DFT results

Formula  Symmetry  System  Theory  Remark  Result
tetragonal LaTa$_{2}$Ir$_{2}$  I4/mmm  Ni at the Ir position (Ni$_\text{Ir}$), dopant: Ni, 25%  BLYP  -  density of states within about 0.4 eV of the Fermi level 0.799 states/eV per atom
orthorhombic V$_{12}$Pt$_{3}$As  Pmmm  neutral vanadium vacancy defect (Va$_\text{V}$) (site 4 of 5), 32-atom supercell, referenced to the pure elements  r2SCAN  -  formation energy 2.44 eV
hexagonal Y$_{3}$InN$_{2}$  P6$_{3}$/mmc  Lu at the Y position (Lu$_\text{Y}$) (3-fold site), on 1 of 18 sublattice sites  r2SCAN  -  lattice constant a 3.502 Å; lattice constant c 21.28 Å; mean distance from the doped site to its 3 nearest neighbours 2.320 Å; change in volume per atom -0.552 %
Cu2Ge  P4/nmm  (100) surface, 9.2 Å film  HSE06  doubtful: it includes the strain energy of another functional's geometry  surface energy 1.14 J/m²
orthorhombic NbW$_{2}$ (010)  Cmmm  d$_{slab}$ = 13.5 Å  HISS  -  density of states within about 0.2 eV of the Fermi level 0.500 states/eV per atom
Co11IrPd12  P3m1  -  HSE06  doubtful: the cells may be in different spin or electronic states, so their differences needn't come from the stated change  density of states within about 0.4 eV of the Fermi level 0.326 states/eV per atom; spin polarisation near the Fermi level -30.07 %; largest spin moment on one atom 2.393 μB
tetragonal HgInCl  I4/mmm  Cd at the In position (Cd$_\text{In}$), on 1 of 10 sublattice sites  r2SCAN+rVV10  -  lattice constant a 4.292 Å; lattice constant c 17.60 Å; mean distance from the doped site to its 9 nearest neighbours 3.108 Å; change in volume per atom -1.780 %
TaRh  -  (001) thin film, ~11 Å slab cut parallel to {0001} of the hexagonal parent structure, with Cu occupying the outermost Rh sites  r2SCAN  -  work function 4.63 eV